DFT results

La4Zn3O9 (Pnma) / NEVPT2 / Ni(II) ³T2 crystal-field band energy: 1.268 eV / Ni²⁺ ³A_2 → ³T_1(F) transition energy: 2.20 eV / Ni²⁺ ³A_2 → ³T_1(P) transition energy: 3.78 eV